First-principles data

When Se$_{As}$ in monoclinic As$_{2}$Te$_{3}$ (Wyckoff 4i, x = 0.12, y = 0, z = 0.44, growth conditions giving the defect its lowest formation energy) is calculated with r²SCAN+rVV10 with HSE06 band edges (remark: further charges may be stable), the formation energy ΔE$_{f}$ with the Fermi level at the center of the bandgap is 0.92 eV. When F$_{O}$ in tetragonal ordered PbZr$_{0.25}$Ti$_{0.75}$O$_{3}$ (I4mm, No. 107) (2a site, fractional coordinates 0, 0, 0.06, growth limit where the defect forms most readily) is calculated with r²SCAN with HSE06 band edges (remark: further charges may be stable), the formation energy ΔE$_{f}$ with the Fermi level at the center of the bandgap is -0.03 eV.